1. Mn₃Te₆Tl₂ (001) (space group C2/m): r2SCAN surface energy γ 0.19 J/m²